Within ωB97M-V/C-PCM//B3LYP-D4, Si-C cleavage by OH⁻(aq) in Si(OH)3-CH2Si(OH)3 (cluster model for SiC or SiCO) (3 extra explicit H2O, [etchant] = 1 M, associative pathway) (remark: this method missed its lab check) is found to have a ΔG‡ at 25 °C (maximum rise in G from the reactants or any prior minimum) of 96.0 kJ/mol and a log10 of the Eyring rate constant per bond (s⁻¹) at 25 °C and 1 M etchant of -4.0.

Within r2SCAN+rVV10 on rescaled r2SCAN geometries, interstitial N in Ti in P63/mmc (most stable site, N next to 6 Ti, N taken from NH3 with release of H2) (remark: the same calculation in r2SCAN missed its lab check on heats of solution) is found to have a solution energy without ZPE correction of -3.38 eV and an energy of solution corrected for zero-point vibrations using r2SCAN frequencies of -3.79 eV.

Within scalar-relativistic r2SCAN, an isolated neutral Rh–W atom pair (lowest-energy state found, ratio of the interatomic potential to the unscreened nuclear repulsion) (remark: not checked against measurements) is found to have a Coulomb screening factor for atoms 0.9 Å apart of 0.00715 and a Coulomb screening factor for atoms 1 Å apart of 0.00472.

A Ga atom (with a share of the trapped electrons; neighbours O at 1.94, 1.97, 2.01 and 2.02 Å; nearest metal In at 2.77 Å; 4.69 Å from the defect) at interstitial H (charge -1; as a hydroxyl; nearest metals In at 2.6 Å, In at 2.6 Å, Zn at 2.7 Å, In at 2.8 Å and In at 2.8 Å) in In-Ga-Zn oxide (amorphous, 4:1:1 metal atomic ratio) was studied in LAK ΔSCF on r2SCAN geometries (remark: not checked against measurements; a learned potential made the glass; metals trap two of the electrons, and in HSE06 such forms are almost never as stable as charge +1; without the cell's charged background, about 0.2 eV higher per unit of positive charge), where its gallium 2p core-level binding energy minus its mean value in the film without defects equals -0.01 eV.

A substitutional lithium impurity at the molybdenum site in molybdenum disilicide in I4/mmm (chemical-potential range limited by precipitation of the pure elements or by vacancies forming spontaneously, without other compounds as competing phases) was studied in PBEsol on r2SCAN geometries (remark: not checked against measurements; may not be converged with the cell's size), where its heat of solution of bulk lithium at the Mo-rich limit equals 2.72 eV and its heat of solution of bulk lithium at the Si-rich limit equals 0.91 eV.

Within rev-vdW-DF2, cleavage of H from the cyclic adsorbate cyclo[C(C(C)(CH3))CCC(CH)CHCH]*, leaving cyclo[C(C(C)(CH3))CCC(C)CHCH]* and H*, on Ru(0001) (remark: not checked against measurements) is found to have a reaction energy relative to isolated adsorbed species, without coadsorbate interactions of -0.05 eV.

Within DFT-PBEsol, a superlattice built from repeated rutile TiO2/SiO2 (001) bilayers (3 and 3 cation planes in turn, stress-free, space group Amm2) (remark: not checked against measurements) is found to have a minimum Γ-point optical phonon wavenumber (36-atom cell, without LO/TO splitting) of 80 cm-1 and an ω_max(Γ) (optical modes, 36-atom cell, no LO-TO splitting) of 919 cm-1.

the gas-phase dissociative electron attachment e⁻ + GaH3(NCMe) → GaH3⁻ + MeCN (NCMe: acetonitrile) was studied in PBE0-D3(BJ)//ωB97X-D3(BJ) (remark: not checked against measurements), where its thermodynamic threshold energy at 0 K equals 0.24 eV.

the reaction NH* + O* → OH* + N* on N/Ti-terminated TiN(100) was studied in rev-vdW-DF2 (remark: not checked against measurements), where its reaction energy relative to isolated adsorbed species, without coadsorbate interactions equals 0.90 eV.

aqueous [Sn(NH3)4]²⁺ (distorted seesaw, singlet) was studied in ωB97M-V/SMD//B3LYP-D4 with no outer waters, where its lowest Wiberg bond order from Sn to ammonia equals 0.34 and its highest Wiberg bond order from Sn to ammonia equals 0.46.

NH2* + O* → NH* + OH* on Si-terminated CoSi2(111) was studied in harmonic transition-state theory on RPBE//rev-vdW-DF2, where its log10 of the reverse reaction rate per site in s⁻¹ at unit coverages and 300 °C equals 12.3.

Within r2SCAN on HSE06 geometries, a substitutional lanthanum impurity at the zirconium site in monoclinic zirconia in P2_1/c (charge +1, spin 1, about C1 symmetry, nucleus: O with 1 O at 2.11 Å and 4 Zr at 2.22 to 2.45 Å, 2.11 Å from the atom with the most spin) (remark: a lower, rearranged state exists; in a test radical the isotropic part was over 25% off the all-electron value) is found to have an a_iso(¹⁷O) of -45.2 MHz and a ¹⁷O dipolar hyperfine coupling T (A∥ = a_iso + 2T) of -34.2 MHz.

A W atom (in Cl4W; bonded to 4 Cl, and to 3 Mo of the surface) of the adsorbed product of the step WCl5 → WCl4* + Cl* on adsorbate-free Mo (110) facet (adsorption density 0.89 nm⁻²) was studied in PBEsol ΔSCF on r2SCAN+rVV10 geometries (remark: not checked against measurements; the product may have lower forms; less sure for a transition metal in a compound), where its E_B(W 4f7/2) + Φ(adsorbate-free surface) − E_B(W 4f7/2 of W bonded to 6 F in gas-phase WF6) equals -8.86 eV.

gaseous ZnCl2(NHMe2) (name: dichloro(dimethylamine)zinc) was studied in PBE0-D3(BJ)//ωB97X-D3(BJ) (remark: not checked against measurements), where its IE_v equals 9.87 eV, its first adiabatic ionization energy (cation fragmented but still loosely held together) equals 8.71 eV, its adiabatic electron affinity equals 0.46 eV and its vertical electron detachment energy of the anion equals 1.75 eV.

Tetrakis(dimethylamido)hafnium adsorbed on a full inhibitor layer of butylamine (bound by BuNH2 → C4H11N*; 1.7 per nm²), less one molecule per cell, on amorphous Si3N4 with 4.3 NH2 and 4.3 NH per nm² (1.16 nm² cell) was studied in r2SCAN+rVV10 (remark: one patch of a glass that a learned potential made; the slab has a lower form), where its shortest adsorbate–surface N–H distance (N of the adsorbate, H of the surface) equals 2.03 Å, its shortest adsorbate–surface Hf–N distance (Hf of the adsorbate, N of the surface) equals 2.39 Å, its height of the precursor's Hf relative to the undisturbed layer's topmost non-H atom equals -1.2 Å and its total Bader charge of the adsorbed molecule equals -0.07 e.

the reaction Ir(EtCp)(cod)* → Ir(cyclo[CCH2CH2CHCHCH2CH2CH])(EtCp)* + H* on Ir(111) precovered with 5.0 O per nm² (1.61 nm² cell, cod: 1,5-cyclooctadiene) was studied in harmonic transition-state theory on RPBE//rev-vdW-DF2 (remark: the barrier may be too high, as the path starts above the reactants' lowest state; may be too fast, as any rise to the separated fragments isn't counted), where its log10(k_f/s⁻¹) at 200 °C equals -1.9, its log10(k_f/s⁻¹) at 300 °C equals 0.7 and its log10(k_f/s⁻¹) at 400 °C equals 2.6.

The reaction Si-O + HF → Si-F + H-O of one molecule with one Si-O bond in amorphous SiOCN (hydrogen content 11 at.%, cell composition Si40O40N18C10H14) (one representative bond, r = 1.63 Å, attacked atom Si (neighbors O ×2, N ×1, C ×1), leaving atom O (neighbors Si ×2, bond angle 126°)) was studied in r2SCAN+rVV10 (remark: the glass is a bond-switching model), where its ZPE correction to the energy of the reactant complex (relative to the isolated molecule and pristine glass) equals 0.07 eV.

S at the coincidence interface of Rh(111) with N-terminated TiN(111) (most stable site, one solute atom per 1.00 nm², matched at 16:13 surface cells, rotated by 13.9°, TiN strained by -0.4% and -0.4%) was studied in DFT-r2SCAN (remark: an idealized interface, with no sites tried inside the TiN), where its r_min(S–Rh) measured from the solute equals 2.32 Å, its r_min(S–N) measured from the solute equals 2.85 Å, its Bader charge on the S solute atom equals -0.30 e and its site volume of the S solute from Voronoi tessellation equals 12.7 Å³.

Within scalar-relativistic CCSD(T), an isolated pair of neutral He atoms (lowest electronic state found, spin-unrestricted) (remark: unlike r2SCAN's) is found to have a net number of unpaired electrons at 0.35 Å of 2.

One H2O molecule in B- and P-doped silica glass with B:P:Si = 3:2:14 (simulated as Si28B6P4O75) (transition-state geometry, one cell's bottleneck, ring composition 5 Si, 1 B, 1 P, 7 O, center 2.12 Å from the nearest unperturbed host atom, shortest guest–host distance 1.91 Å (H–O)) was studied in r2SCAN+rVV10 (remark: the glass is a bond-switching model; a lower path may be missing), where its maximum guest harmonic frequency in the frozen-host approximation equals 3780 cm-1, its 2nd highest harmonic frequency of the guest (host atoms fixed) equals 3700 cm-1, its guest harm. vib. freq. (3rd highest, glass fixed) equals 1620 cm-1, its 4th highest guest harmonic frequency in the frozen-host approximation equals 620 cm-1, its 5th highest guest harmonic frequency in the frozen-host approximation equals 530 cm-1 and its 6th highest guest harmonic frequency in the frozen-host approximation equals 290 cm-1.

Within B2GP-PLYP-D3(BJ)//ωB97X-D3(BJ), the gas-phase ion-pair formation e⁻ + B(allyl)Cl2 → BCl2⁻ + allyl⁺ + e⁻ (remark: not checked against measurements) is found to have a thermodynamic threshold energy at 0 K of 10.52 eV.

dissociative electron capture by gaseous WCl2Br3 to give WClBr3⁻ and atomic chlorine was studied in ωB97M-V//ωB97X-D3(BJ) (remark: not checked against measurements; far from the other functionals), where its thermodynamic threshold energy at 0 K equals 0.13 eV.

Within r2SCAN with semicore states, an O atom (bonded to 2 In and 1 Zn at 1.97 to 2.13 Å) in low-density amorphous InGaZnO4 (5.24 g/cm³) (non-defective cell, melt-quench realization 7) (remark: such values missed their lab check; a learned potential made the glass) is found to have a ¹⁷O NMR quadrupolar coupling parameter C_Q of 4.31 MHz.

An O atom (bonded to 2 In and 2 Zn; 3.28 Å from the defect) at an O vacancy (charge 0; the missing O was bonded to 3 In and 1 Zn; nearest metals In at 1.7 Å, In at 1.8 Å, In at 2.7 Å, Zn at 2.7 Å and In at 3.6 Å) in amorphous In-Ga-Zn oxide (In:Ga:Zn = 5:1:3) was studied in DFT-r2SCAN (remark: not checked against measurements; a learned potential made the glass; with the core hole its sign may differ), where its initial-state O 1s core-level binding energy shift relative to the O average in the defect-free film equals -0.08 eV and its O 1s binding energy shift without final-state effects, relative to the same atom in the absence of the defect equals 0.05 eV.

The etch step (*Si)3SiH + CF2(g) → (*Si)2SiH-CF2-*Si (CF2 inserting into the Si-Si back bond) on Si(111) with one H on each top Si atom (periodic surface cell, 1.15 nm² in area) was studied in HSE06-D3(BJ)//r2SCAN+rVV10 (remark: not checked against measurements), where its adsorption energy before reaction (negative if bound) equals -0.12 eV and its E(product) − E(separated reactants) equals -1.12 eV.

an isolated neutral B–Co atom pair (putative electronic ground state) was studied in scalar-relativistic r2SCAN, where its HOMO eigenvalue at an interatomic distance of 1.4 Å equals -4.74 eV.

Within DFT-HSE06, interstitial hydrogen in rutile titanium dioxide in P4_2/mnm (charge 0, spin 1/2, about C1 symmetry, nucleus: Ti with 6 O at 1.90 to 2.01 Å, 3.56 Å from the atom with the most spin) (remark: hardly checked against measurements for such a metal; much of the isotropic part may be the PAW potential's error; the orbital term is left out, and may be large) is found to have an isotropic part of the ⁴⁷Ti hyperfine tensor of -3.34 MHz.

Within DFT-r2SCAN, a substitutional oxygen impurity at the nitrogen site in indium nitride is found to have a Q_Bader(O), q = +1 of -1.31 e.

Within transition-state theory on HSE06-D3(BJ)//r2SCAN+rVV10, the ligand transfer F* + BCl3 → Cl* + BFCl2, which hands Cl to a top Hf atom (originally bonded to 6 F) on amorphous form of HfF4 (periodic surface cell, 1.39 nm² in area) (remark: r2SCAN+rVV10 missed its lab check on barriers; a lower path may exist; much of the barrier may be the way back from a partly reacted state; one site of one small amorphous model) is found to have a log10 of the reaction rate per free site (s⁻¹) from the gas at 1 Torr and 150 °C of 3.7, a log10 of the reaction rate per free site (s⁻¹) from the gas at 1 Torr and 250 °C of 3.2 and a log10 of the reaction rate per free site (s⁻¹) from the gas at 1 Torr and 350 °C of 2.9.

Within PBEsol on HSE06 geometries, an indium–phosphorus divacancy in indium phosphide (charge +1, spin 1/2, about Cs symmetry, nucleus: In with 4 P at 2.52 to 2.62 Å, 6.36 Å from the atom with the most spin, mean of 2 alike) is found to have a N↑ − N↓ in the atom's Voronoi cell of 0.010 electrons.

Within RPBE//rev-vdW-DF2, atomic Ni adsorbed on Ni/Si-terminated NiSi(111) (slab area 1.16 × 10⁻¹⁴ cm² per cell) (remark: not checked against measurements; the surface itself rearranges; at best metastable in rev-vdW-DF2; may be far too high, as forms that rebuild the surface were set aside) is found to have an average formation energy per adsorbate at a coverage of 18.1 nm⁻², relative to bulk Ni of -0.06 eV and an average formation energy per adsorbate at a coverage of 23.3 nm⁻², relative to bulk Ni of 0.01 eV.

Within DFT-HSE06, a pair made of interstitial carbon and interstitial hydrogen in diamond (carbon) (charge 0, spin 1/2, about Cs symmetry, nucleus: C with 4 C at 1.41 to 1.58 Å, 1.41 Å from the atom with the most spin) is found to have an isotropic ¹³C hyperfine coupling constant of -26.1 MHz, a dipolar ¹³C hyperfine coupling constant T (A∥ = a_iso + 2T) of -1.45 MHz, a N↑ − N↓ in the atom's Voronoi cell of -0.002 electrons, a s-projected spin magnetization within the atom's PAW sphere of -0.004 electrons and an atomic p spin population ρ_p (PAW sphere) of -0.018 electrons.